Computed values

We ran r2SCAN meta-GGA on Nb3Ni2 (P63/mmc) (+1.12% shear strain between [11-20] and [0001]) and found that its N(E) within ~0.2 eV of E_F is 1.107 states/eV per atom, its strain energy per atom is 0.476 meV per atom and its shear stress τ is 0.813 GPa.
When Al2SSe2 (No. 9) is calculated with HSE06 hybrid DFT, the electron effective mass is 0.26 m0.
We ran SevenNet-0 (machine-learned potential) on Rh2O3(II)-type gallium oxide and found that its relative energy vs. the C2/m polymorph is 84.60 meV per atom.
When KGaTe2 (Cccm) is calculated with HSE06 hybrid DFT, the electron effective mass is 0.91 m0.